{"compound": "AlN", "system": "Si-for-Al substitution, total magnetization (μB): 1 for q = 0, 0 for q = -1", "method": "DFT-HSE06", "remark": "one charge is never the lowest (negative U); from an extrapolated curve; such barriers missed their lab check, and real ones can be far lower", "Marcus capture barrier (electron capture at charge 0) [eV]": 0.30, "Marcus capture barrier (hole capture at charge -1) [eV]": 2.17}
{"compound": "bare MgO(100)", "system": "surface Mg atom (bonded to 5 O, and to N of the adsorbate; level with the adsorbate-free surface's top heavy atom) beside intact adsorbed aniline, coverage 0.71 per nm²", "method": "PBEsol ΔSCF on r²SCAN+rVV10 geometries", "core-level Mg 2p3/2 binding-energy shift (relative to the substrate's own line) [eV]": 0.41}
{"compound": "gaseous Mo(CF3)Cl4", "system": "name: tetrachloro(trifluoromethyl)molybdenum", "method": "ωB97M-V//ωB97X-D3(BJ)", "remark": "not checked against measurements", "adiabatic ionization energy (the cation is rearranged) [eV]": 8.23}
{"compound": "substrate-free ZrO₂ film 6 cation layers thick, cut parallel to the (1̄11) plane of the monoclinic P21/c crystal", "system": "bare, doped with 1 Al for Zr and 1 interstitial H per 44 Å² cell, dopants in the outermost cation layer", "method": "PBEsol on r²SCAN+rVV10 geometries", "remark": "the same calculation in r2SCAN+rVV10 missed its lab check", "segregation energy from the film's middle (negative if favorable) [eV per Al]": -1.126}
{"compound": "free-standing (110) film of 8 cation layers cut from zinc blende (F-43m) ZnO", "system": "clean slab, indexed to a 4.5 × 4.5 × 4.5 Å bulk cell", "method": "one-shot HSE06 on r²SCAN+rVV10 orbitals and geometries", "remark": "this method missed its lab check; the k-mesh can miss a band edge", "ionisation energy (from the bulk band edge, mean of both faces) [eV]": 7.28}
{"compound": "RP-type layered perovskite Ca₂TiO₄", "system": "(001) epilayer with +2% biaxial strain, sp. gr. P42/ncm", "method": "r²SCAN+rVV10", "remark": "not checked against measurements", "share of O in the valence band edge": 0.95, "share of Ti in the conduction band edge": 0.94}
{"compound": "GaAs:Al (F-43m, [Al] = 1.4×10²¹ cm⁻³, 6.25% of the Ga sublattice)", "system": "neutral dopants in a periodic supercell, undoped r2SCAN lattice parameters, without SOC", "method": "LAK on r²SCAN geometries", "remark": "not checked against measurements", "energy of the conduction valley at L relative to the band edge (undoped host) [eV]": 0.276, "change on doping in the energy of the conduction valley at L relative to the band edge [eV]": -0.032}
{"compound": "Ir(CH₂CHCH₂)(ads) → Ir(CH₂CCH₂)(ads) + H(ads) on the Ir(211) surface", "method": "harmonic transition-state theory on r²SCAN+rVV10//rev-vdW-DF2", "remark": "the same calculation in rev-vdW-DF2 missed its lab check on barriers", "log10 of the forward rate constant in s⁻¹ (200 °C)": 7.2, "log10 of the forward rate constant in s⁻¹ (300 °C)": 8.2, "log10 of the forward rate constant in s⁻¹ (400 °C)": 8.9, "log10 of the backward rate constant in s⁻¹ (300 °C, per site at unit coverages)": 4.7}